{"formula": "BaPbCl2F2", "sg": "P4/nmm", "xc": "r²SCAN", "high-frequency dielectric constant ε∞ (r2SCAN)": 3.52}